First-principles data

When a (110)-oriented RuIrCo3 surface (space group I4mm) (thickness t = 3.7 Å) is calculated with DFT (r2SCAN), the N(E) within ~0.2 eV of E_F is 1.074 states/eV per atom, the spin polarization around the Fermi energy is -17.95 % and the maximum local spin moment is 1.951 Bohr magnetons.